Relaxed structures from a DFT study of the ligand transfer O* + Hacnac → O-H* + acnac* (acnac = 4-iminopent-2-en-2-olate), which hands acnac to a top Ti atom (originally bonded to 5 O) on bare rutile TiO2(110)

They can include metastable forms and reference structures, such as a clean host or a free molecule. Learned potentials proposed many of the starting structures, and made any amorphous part.

A slab (C5H21NO79Ti36), relaxed in r2SCAN+rVV10 with the first 54 atoms held:
142
Lattice="10.9719 0 0 3.3121 10.4601 0 0 0 27.5" pbc="T T F"
H 0.693 0.504 6
H 3.074 2.247 6
H 5.455 3.991 6
H 7.835 5.734 6
H 10.216 7.477 6
H 12.597 9.221 6
H 6.201 1.511 6.433
O 2.484 1.582 6.391
O 4.865 3.325 6.391
H 8.581 3.255 6.433
H 10.962 4.998 6.433
O 7.245 5.068 6.391
H 2.371 6.741 6.433
O 9.626 6.812 6.391
H 4.751 8.485 6.433
O 12.007 8.555 6.391
H 7.132 10.228 6.433
O 3.415 10.299 6.391
O 6.676 0.872 7.001
O 9.057 2.615 7.001
O 11.438 4.358 7.001
O 2.846 6.102 7.001
O 5.227 7.845 7.001
O 7.608 9.588 7.001
Ti 0 0 8.27
Ti 5.486 0 8.27
O 9.032 0.152 8.27
O 4.321 1.591 8.27
Ti 2.381 1.743 8.27
Ti 7.867 1.743 8.27
O 11.413 1.895 8.27
O 6.701 3.335 8.27
Ti 4.761 3.487 8.27
Ti 10.247 3.487 8.27
O 2.821 3.639 8.27
O 9.082 5.078 8.27
Ti 1.656 5.23 8.27
Ti 7.142 5.23 8.27
O 5.202 5.382 8.27
O 11.463 6.821 8.27
Ti 4.037 6.973 8.27
Ti 9.523 6.973 8.27
O 7.583 7.125 8.27
O 2.871 8.565 8.27
Ti 6.417 8.717 8.27
Ti 11.903 8.717 8.27
O 9.963 8.869 8.27
O 5.252 10.308 8.27
O 6.676 0.872 9.538
O 9.057 2.615 9.538
O 11.438 4.358 9.538
O 2.846 6.102 9.538
O 5.227 7.845 9.538
O 7.608 9.588 9.538
O 2.379 1.716 10.311
O 4.775 3.474 10.293
O 7.163 5.222 10.299
O 9.539 6.963 10.294
O 11.94 8.72 10.3
O 3.342 10.456 10.324
Ti 3.601 2.521 11.443
Ti 6.006 4.278 11.444
Ti 10.8 7.792 11.425
O 4.742 1.024 11.548
O 7.118 2.772 11.545
O 2.427 4.183 11.543
O 9.5 4.518 11.548
O 4.811 5.923 11.541
Ti 8.401 6.033 11.46
O 11.886 6.26 11.54
O 7.194 7.668 11.543
O 9.576 9.415 11.542
Ti 13.198 9.545 11.512
O 8.637 0.7 11.561
Ti 1.236 0.784 11.561
O 11.019 2.445 11.573
O 3.296 7.995 11.561
O 5.678 9.74 11.576
Ti 6.724 0.815 11.672
Ti 9.106 2.558 11.673
Ti 11.489 4.305 11.668
Ti 2.897 6.044 11.663
Ti 5.281 7.782 11.668
Ti 7.661 9.53 11.668
O 2.424 1.747 12.847
O 4.782 3.482 12.822
O 7.155 5.223 12.837
O 9.539 6.969 12.833
O 11.904 8.693 12.824
O 3.321 10.436 12.882
O 6.682 0.864 13.527
O 9.045 2.628 13.52
O 11.446 4.381 13.518
O 2.866 6.076 13.519
O 5.262 7.804 13.521
O 7.648 9.56 13.521
Ti 4.77 3.489 14.602
Ti 7.152 5.229 14.623
Ti 9.537 6.972 14.618
Ti 11.934 8.688 14.607
Ti 2.419 1.699 14.676
Ti 10.941 0.042 14.814
O 11.448 1.878 14.822
O 9.028 0.091 14.899
O 2.893 3.618 14.942
O 2.833 8.56 14.907
O 5.266 10.337 14.879
O 4.329 1.636 14.965
Ti 7.866 1.754 15.002
O 6.693 3.377 14.978
Ti 10.247 3.502 14.97
O 9.067 5.112 14.973
Ti 1.677 5.22 14.986
O 5.253 5.338 14.967
O 11.439 6.84 14.971
Ti 4.05 6.967 14.975
O 7.627 7.075 14.976
Ti 6.437 8.709 14.982
O 10.004 8.811 14.971
Ti 8.835 10.432 14.987
O 6.685 0.867 16.081
O 9.105 2.58 16.061
O 11.485 4.297 16.068
O 2.862 6.099 16.071
O 5.221 7.865 16.064
O 7.614 9.594 16.067
O 0.077 0.025 16.867
H 1.043 1.851 17.009
N 2.052 1.901 17.12
H 2.392 2.849 17.232
H 4.65 1.463 17.585
H 2.887 8.034 17.594
C 4.013 9.834 17.759
C 2.618 0.941 17.914
C 5.292 10.225 18.223
C 3.981 1.247 18.422
C 3.327 8.66 18.371
H 5.816 9.536 18.869
H 4.393 0.407 18.974
H 3.999 8.064 18.982
H 13.482 9.038 18.994
H 3.956 2.13 19.068

A slab (C5H21NO79Ti36), relaxed in r2SCAN+rVV10 with the first 54 atoms held:
142
Lattice="10.9719 0 0 3.3121 10.4601 0 0 0 27.5" pbc="T T F"
H 0.693 0.504 6
H 3.074 2.247 6
H 5.455 3.991 6
H 7.835 5.734 6
H 10.216 7.477 6
H 12.597 9.221 6
H 6.201 1.511 6.433
O 2.484 1.582 6.391
O 4.865 3.325 6.391
H 8.581 3.255 6.433
H 10.962 4.998 6.433
O 7.245 5.068 6.391
H 2.371 6.741 6.433
O 9.626 6.812 6.391
H 4.751 8.485 6.433
O 12.007 8.555 6.391
H 7.132 10.228 6.433
O 3.415 10.299 6.391
O 6.676 0.872 7.001
O 9.057 2.615 7.001
O 11.438 4.358 7.001
O 2.846 6.102 7.001
O 5.227 7.845 7.001
O 7.608 9.588 7.001
Ti 0 0 8.27
Ti 5.486 0 8.27
O 9.032 0.152 8.27
O 4.321 1.591 8.27
Ti 2.381 1.743 8.27
Ti 7.867 1.743 8.27
O 11.413 1.895 8.27
O 6.701 3.335 8.27
Ti 4.761 3.487 8.27
Ti 10.247 3.487 8.27
O 2.821 3.639 8.27
O 9.082 5.078 8.27
Ti 1.656 5.23 8.27
Ti 7.142 5.23 8.27
O 5.202 5.382 8.27
O 11.463 6.821 8.27
Ti 4.037 6.973 8.27
Ti 9.523 6.973 8.27
O 7.583 7.125 8.27
O 2.871 8.565 8.27
Ti 6.417 8.717 8.27
Ti 11.903 8.717 8.27
O 9.963 8.869 8.27
O 5.252 10.308 8.27
O 6.676 0.872 9.538
O 9.057 2.615 9.538
O 11.438 4.358 9.538
O 2.846 6.102 9.538
O 5.227 7.845 9.538
O 7.608 9.588 9.538
O 2.379 1.717 10.311
O 4.776 3.474 10.293
O 7.162 5.222 10.299
O 9.539 6.963 10.295
O 11.939 8.72 10.3
O 3.342 10.457 10.324
Ti 3.602 2.522 11.441
Ti 6.006 4.279 11.445
Ti 10.799 7.792 11.425
O 4.742 1.024 11.547
O 7.118 2.772 11.545
O 2.427 4.183 11.544
O 9.5 4.518 11.547
O 4.811 5.923 11.542
Ti 8.401 6.033 11.46
O 11.886 6.26 11.54
O 7.194 7.669 11.543
O 9.576 9.415 11.543
Ti 13.198 9.545 11.511
O 8.637 0.7 11.561
Ti 1.235 0.785 11.561
O 11.019 2.445 11.573
O 3.296 7.995 11.56
O 5.678 9.74 11.575
Ti 6.723 0.816 11.673
Ti 9.106 2.557 11.673
Ti 11.488 4.306 11.668
Ti 2.897 6.045 11.664
Ti 5.28 7.783 11.668
Ti 7.661 9.53 11.668
O 2.425 1.746 12.847
O 4.783 3.481 12.822
O 7.156 5.224 12.837
O 9.538 6.969 12.834
O 11.905 8.692 12.823
O 3.321 10.436 12.881
O 6.68 0.866 13.527
O 9.044 2.63 13.52
O 11.445 4.383 13.518
O 2.865 6.077 13.519
O 5.261 7.806 13.521
O 7.647 9.561 13.522
Ti 4.77 3.489 14.603
Ti 7.151 5.231 14.624
Ti 9.537 6.973 14.619
Ti 11.935 8.687 14.607
Ti 2.42 1.699 14.676
Ti 10.939 0.046 14.811
O 11.448 1.88 14.818
O 9.026 0.092 14.894
O 2.893 3.619 14.94
O 2.833 8.562 14.909
O 5.264 10.338 14.88
O 4.329 1.637 14.968
Ti 7.865 1.755 15.002
O 6.693 3.378 14.979
Ti 10.246 3.503 14.97
O 9.067 5.113 14.974
Ti 1.677 5.22 14.986
O 5.252 5.339 14.967
O 11.438 6.84 14.971
Ti 4.05 6.969 14.975
O 7.627 7.076 14.975
Ti 6.435 8.711 14.983
O 10.004 8.811 14.971
Ti 8.836 10.432 14.988
O 6.687 0.866 16.081
O 9.107 2.578 16.061
O 11.486 4.297 16.068
O 2.862 6.099 16.071
O 5.22 7.866 16.064
O 7.614 9.594 16.068
O 0.067 0.037 16.863
H 1.039 1.857 17.001
N 2.048 1.903 17.115
H 2.391 2.85 17.227
H 4.644 1.44 17.588
H 2.926 8.017 17.605
C 3.991 9.851 17.766
C 2.607 0.945 17.917
C 5.272 10.235 18.232
C 3.968 1.25 18.427
C 3.286 8.692 18.383
H 13.382 9.078 18.914
H 5.787 9.548 18.888
H 4.37 0.421 19.003
H 3.947 2.149 19.05
H 3.919 8.143 19.077

A slab (C5H21NO79Ti36), relaxed in r2SCAN+rVV10 with the first 54 atoms held:
142
Lattice="10.9719 0 0 3.3121 10.4601 0 0 0 27.5" pbc="T T F"
H 0.693 0.504 6
H 3.074 2.247 6
H 5.455 3.991 6
H 7.835 5.734 6
H 10.216 7.477 6
H 12.597 9.221 6
H 6.201 1.511 6.433
O 2.484 1.582 6.391
O 4.865 3.325 6.391
H 8.581 3.255 6.433
H 10.962 4.998 6.433
O 7.245 5.068 6.391
H 2.371 6.741 6.433
O 9.626 6.812 6.391
H 4.751 8.485 6.433
O 12.007 8.555 6.391
H 7.132 10.228 6.433
O 3.415 10.299 6.391
O 6.676 0.872 7.001
O 9.057 2.615 7.001
O 11.438 4.358 7.001
O 2.846 6.102 7.001
O 5.227 7.845 7.001
O 7.608 9.588 7.001
Ti 0 0 8.27
Ti 5.486 0 8.27
O 9.032 0.152 8.27
O 4.321 1.591 8.27
Ti 2.381 1.743 8.27
Ti 7.867 1.743 8.27
O 11.413 1.895 8.27
O 6.701 3.335 8.27
Ti 4.761 3.487 8.27
Ti 10.247 3.487 8.27
O 2.821 3.639 8.27
O 9.082 5.078 8.27
Ti 1.656 5.23 8.27
Ti 7.142 5.23 8.27
O 5.202 5.382 8.27
O 11.463 6.821 8.27
Ti 4.037 6.973 8.27
Ti 9.523 6.973 8.27
O 7.583 7.125 8.27
O 2.871 8.565 8.27
Ti 6.417 8.717 8.27
Ti 11.903 8.717 8.27
O 9.963 8.869 8.27
O 5.252 10.308 8.27
O 6.676 0.872 9.538
O 9.057 2.615 9.538
O 11.438 4.358 9.538
O 2.846 6.102 9.538
O 5.227 7.845 9.538
O 7.608 9.588 9.538
O 0.04 0.002 10.303
O 2.404 1.73 10.322
O 4.764 3.457 10.302
O 7.168 5.22 10.292
O 9.546 6.961 10.303
O 11.921 8.703 10.295
Ti 5.994 4.269 11.415
Ti 13.183 9.537 11.418
O 8.645 0.696 11.541
Ti 1.296 0.826 11.54
Ti 3.601 2.515 11.539
O 4.81 5.923 11.536
Ti 8.396 6.024 11.46
O 7.194 7.665 11.541
Ti 10.787 7.775 11.462
O 3.296 8.001 11.547
O 9.575 9.409 11.544
O 4.749 1.022 11.574
O 11.019 2.442 11.56
O 7.124 2.767 11.553
O 2.431 4.187 11.563
O 9.501 4.514 11.558
O 11.883 6.259 11.556
O 5.675 9.735 11.568
Ti 6.729 0.811 11.677
Ti 9.106 2.554 11.679
Ti 11.49 4.296 11.677
Ti 2.899 6.046 11.671
Ti 5.278 7.784 11.668
Ti 7.663 9.523 11.665
O 4.799 3.497 12.819
O 7.156 5.223 12.829
O 9.536 6.968 12.84
O 11.92 8.712 12.834
O 3.308 10.443 12.825
O 2.398 1.728 12.883
O 6.718 0.834 13.527
O 9.071 2.596 13.532
O 11.444 4.356 13.525
O 2.868 6.108 13.523
O 5.254 7.803 13.521
O 7.636 9.543 13.521
Ti 4.787 3.468 14.602
Ti 7.157 5.215 14.613
Ti 9.536 6.967 14.629
Ti 11.919 8.712 14.619
Ti 3.331 10.438 14.608
O 4.348 1.627 14.875
Ti 2.381 1.769 14.862
O 11.429 1.828 14.933
O 2.886 3.622 14.868
O 5.205 10.289 14.92
O 9.069 0.09 14.977
Ti 7.89 1.724 15.009
O 6.702 3.364 14.951
Ti 10.252 3.482 15.005
O 9.075 5.108 14.967
Ti 12.628 5.233 14.985
O 5.261 5.331 14.965
O 11.448 6.848 14.966
Ti 4.052 6.948 14.997
O 7.634 7.069 14.974
O 2.853 8.584 14.968
Ti 6.44 8.698 14.965
O 10.008 8.812 14.978
Ti 8.816 10.452 14.99
O 6.671 0.874 16.081
O 9.073 2.603 16.082
O 11.479 4.324 16.068
O 2.873 6.068 16.076
O 5.249 7.826 16.078
O 7.6 9.594 16.06
O 2.495 1.698 16.868
H 5.114 2.885 17.171
H 3.679 3.972 17.258
H 5.134 10.428 17.286
C 4.204 3.142 17.734
C 3.343 1.918 17.806
H 5.128 8.83 17.925
N 5.323 9.813 18.07
H 4.541 3.446 18.724
C 3.515 1.025 18.86
C 6.255 10.209 18.914
H 7.576 8.663 19.461
H 4.241 1.277 19.619
C 6.744 9.213 19.909
H 5.966 8.496 20.172
H 7.111 9.701 20.809
